{"compound": "zirconium disulfide (ZrS2)", "space_group": "R-3m, rhombohedral", "method": "PBE0", "calculated smallest direct gap [eV]": 3.100}
{"compound": "GaAl5N3As3", "space_group": "P3m1, trigonal", "method": "WC", "remark": "doubtful: it includes the strain energy of another functional's geometry", "formation energy [eV per atom]": -0.48}